PBE predicts that ordered NiGe0.25Si0.75 (space group R3) (-2.25% isotropic strain within the (10-10) plane) has a near-Fermi-level density of states (DOS, window half-width ≈ 0.2 eV) of 0.360 states/eV per atom, a strain energy Es of 8.595 meV atom⁻¹ and a half-trace of the in-plane stress tensor (compression negative) of -4.924 GPa.

PBE gives trinickel silicide (space group Pm-3m) (remark: doubtful) a near-Fermi-level density of states (DOS, window half-width ≈ 0.2 eV) of 0.483 states/eV per atom.